{"compound": "tetragonal MgAgZn2", "space_group": "#119", "system": "neutral Zn-on-Ag antisite, 32-site supercell, all Δμ = 0 relative to the elemental phases", "method": "r2SCAN+SOC", "remark": "doubtful: it includes the strain energy of another functional's geometry", "E_f [eV]": 0.27}
{"compound": "rhombohedral Fr4ZnP2", "space_group": "#166", "method": "HSE06", "calculated widest band gap in the vicinity of the Fermi level [eV]": 0.971, "calculated energy gap between occupied and unoccupied states [eV]": 0.971}
{"compound": "orthorhombic Zr2TiN", "space_group": "#71", "system": "(010) face, 6.1 Å thick", "method": "r2SCAN", "γ_surf [J/m²]": 1.91}
{"compound": "tetragonal K3NbO8", "space_group": "#121", "system": "Rb dopant on a K site (8-fold site), 1/12 substitution", "method": "PBEsol", "substitution energy [eV]": 0.06}